Crystal, Space group, System, Functional, Remark, Result
a-Zn2SiO4, -, "reaction Si-O + NH3 → Si-NH2 + H-O of one molecule with one Si-O bond, one scissile bond of 1.65 Å chosen for a low-energy product, 4 O around the attacked Si, 1 Si and 2 Zn around the leaving O at 119° and 123° to the scissile bond", r2SCAN+rVV10, "barely checked against measurements; a learned potential made the glass; other bonds change too; probably about 0.2 eV too low, to judge by coupled cluster on molecules; the search is unsure in glasses with a metal; includes the molecule's move from another atom, where it may react more easily", activation energy Ea from the lowest-energy pre-reaction state at the bond 0.35 eV
CH3CH2CH2N(CH3)CH3* → CH3CHCH2N(CH3)CH3* + H* on Al/Cu-terminated θ-CuAl2(101), -, -, optB88-vdW//rev-vdW-DF2, the same calculation in rev-vdW-DF2 missed its lab check, activation energy from the adsorbed reactant 1.69 eV; energy of the activated complex relative to the reactant in the gas phase 0.43 eV
reaction HF* → F* + H* on Al-terminated D023-ZrAl3(110), -, -, r2SCAN+rVV10//rev-vdW-DF2, the same calculation in rev-vdW-DF2 missed its lab check, activation energy from the adsorbed reactant 0.10 eV; energy of the activated complex relative to the reactant in the gas phase -0.22 eV
all-amorphous SiO2-on-InGaZnO4 stack, -, O atom (bonded to 1 Si at 1.68 Å and 2 In at 2.11 to 2.29 Å; 2.8 Å from the defect's centre; 0.3 Å into the amorphous SiO2 from the interface) at an O vacancy with added Cl (charge +1; 1.5 Å into the amorphous InGaZnO4 from the interface) in a stack, PBEsol ΔSCF on HSE06 geometries, atoms' shifts narrowly missed their lab check; one small model of the interface, O 1s core-level shift relative to the same atom in the defect-free structure 0.64 eV; initial-state component of the O 1s CLS vs. the same atom in the defect-free cell 0.80 eV; final-state term of ΔEB(O 1s) relative to the same atom in the defect-free model -0.16 eV
monoclinic HfO2, P21/c, "In on Hf's site next to N on O's site, in its lowest form at each charge", DFT-r2SCAN, the supercell may bias an open shell's anisotropy; not checked against measurements, "lowest eigenvalue of the elastic dipole tensor in charge state +3, with the Fermi level at the VBM (positive for lattice expansion) 5.8 eV; intermediate principal value of the elastic dipole tensor (positive = expansive) for charge state +3, Fermi level at the VBM 13.2 eV; highest principal component of the elastic dipole tensor, P_max (charge state +3, Fermi level at the valence band maximum, positive for expansion of the host) 17.0 eV"
amorphous In-Ga-Zn oxide (In:Ga:Zn = 3:1:1), -, "Zn atom (bonded to 4 O; 3.15 Å from the defect) at an O vacancy (charge +2; the missing O was bonded to 2 In, 1 Ga and 1 Zn; nearest metals Zn at 2.3 Å, In at 2.5 Å, In at 2.7 Å, Ga at 2.9 Å and In at 3.1 Å)", DFT-r2SCAN, such values missed their lab check; a learned potential made the glass, nuclear quadrupole coupling constant C_Q of ⁶⁷Zn 16.3 MHz; quadrupolar asymmetry 0.78
"amorphous multicomponent oxide with In, Ga and Zn cations in a mole ratio of 4:1:1", -, "O atom (bonded to 2 In, 1 Ga and 1 Zn; 3.49 Å from the defect) at an O vacancy holding one H (charge -1; as H on metal; the missing O was bonded to 2 In, 1 Ga and 1 Zn; nearest metals In at 1.7 Å, Ga at 1.8 Å, Zn at 2.3 Å, In at 2.5 Å and Zn at 3.8 Å)", DFT-r2SCAN, "such values missed their lab check; a learned potential made the glass; metals trap two of the electrons, and in HSE06 such forms are almost never as stable as charge +1", C_Q (e²qQ/h) of ¹⁷O 2.11 MHz; quadrupolar asymmetry 0.67
"step Mo(PF3)2* → Mo(PF3)* + PF3* on the tetragonal polymorph of MoSi2, (110) facet, Mo/Si-terminated", -, -, optB88-vdW//rev-vdW-DF2, the same calculation in rev-vdW-DF2 missed its lab check; a ligand is bound by another atom than usual; no saddle was found on the path, "forward barrier on the proposed reaction coordinate, measured from the adsorbed reactant 0.17 eV"
initially clean Rh(111) after adsorption of 1.3 Cl atoms per nm², -, "removal of one surface atom as Rh(g), 0.75 nm² supercell", r2SCAN+rVV10, not checked against measurements; an upper bound; its electronic state is in doubt; r2SCAN+rVV10's magnetism here may be an artefact, "lowest removal energy found among the sites, with any ligands supplied by the surface 7.04 eV"
antiferrodistortive TiSrO3, -, "Co atom occupying a Ti lattice site (CoTi), charge -2, spin 3/2, about Ci symmetry, nucleus: O with 1 Ti at 1.81 Å, 1 Co at 2.05 Å and 4 Sr at 2.70 to 2.79 Å, 2.05 Å from the atom with the most spin, mean of 6 alike", r2SCAN on HSE06 geometries, some of the distortion may be the host's own; in a test radical the isotropic part was over 25% off the all-electron value, "isotropic ¹⁷O hyperfine constant A_iso -17.7 MHz; axial component of the ¹⁷O hyperfine tensor, (A∥ − A_iso)/2 -2.43 MHz"
amorphous In-Ga oxide (In:Ga = 1:5), -, "O atom (bonded to 3 Ga; 2.85 Å from the defect) at interstitial H (charge +1; as a hydroxyl; nearest metals Ga at 2.3 Å, Ga at 2.5 Å, Ga at 2.6 Å, Ga at 3.0 Å and Ga at 3.2 Å)", DFT-r2SCAN, "not checked against measurements; a learned potential made the glass; without the cell's charged background, about 0.2 eV higher per unit of positive charge; with the core hole its sign may differ", "O 1s binding energy shift in the initial-state approximation, relative to the O mean in the pristine film -0.44 eV; initial-state ΔBE(O 1s) vs. the same atom without the defect 0.18 eV"
amorphous indium zinc oxide with an atomic In:Zn ratio of 5:1, -, "O atom (bonded to 4 In at 2.13 to 2.30 Å), pristine, quenched model 5", r2SCAN with semicore states, such values missed their lab check; a learned potential made the glass, C_Q (e²qQ/h) of ¹⁷O -1.50 MHz
"Si(100)-(2×1), with one F on each dimer atom", -, "O atom (in CH2O2; bonded to C, and to Si of the surface) of reacted HCOOH (inserted into a surface Si-Si bond), coverage 0.85 per nm²", HSE06 ΔSCF on r2SCAN+rVV10 geometries, not checked against measurements; other products may be lower, O 1s core-electron binding energy shift (ΔCEBE) relative to O bound to C in an isolated HCOOH molecule -0.66 eV
alpha-quartz SiO2, P3221, "complex formed by interstitial Na and a Ge atom occupying a Si lattice site (Na(i)–Ge(Si)), charge 0, spin 1/2, about C1 symmetry, nucleus: Ge with 4 O at 1.82 to 1.91 Å, part of the defect and with the most spin", DFT-HSE06, this charge is never the stable one, ⁷³Ge NQCC (eQV_zz/h) -45.4 MHz; η_EFG 0.05; ∫(ρ↑ − ρ↓) dV over the atom's Voronoi cell 0.511 electrons; site-projected net spin of s character (PAW sphere) 0.212 electrons; p-orbital spin population in the atom's PAW sphere 0.115 electrons; d contribution to the site's PAW-sphere spin magnetisation 0.018 electrons
2H-AlN, -, "complex formed by a missing N atom and a B atom occupying an Al lattice site (VN–BAl), total spin moment of 1 μB in the +2 charge state and 0 μB in the +1 charge state", HISS, "such barriers missed their lab check, and real ones can be far lower", "ΔEb for e⁻ capture (Marcus), initial charge state +2 2.27 eV; classical hole capture barrier at charge +1 from the configuration coordinate diagram 0.14 eV; Marcus activation energy for hole capture by the defect in charge state +1 0.11 eV"
"hydroxylated wurtzite ZnO(0001), with 5.6 bridging OH per nm²", -, "surface Zn atom (bonded to 5 O; 1.2 Å below the adsorbate-free surface's top heavy atom; one of 2 alike) beside the adsorbed product of the step O-H* + O-InMe2* → (O)2InMe* + CH4 (earlier: InMe3 binds at O-H and loses Me as CH4), coverage 0.92 per nm²", r2SCAN ΔSCF on r2SCAN+rVV10 geometries, "its lab check passed, but had no case like this; the slab has an unscreened polarization field; the product may have lower forms", relaxation contribution to the Zn 2p3/2 chemical shift with respect to the substrate peak 0.23 eV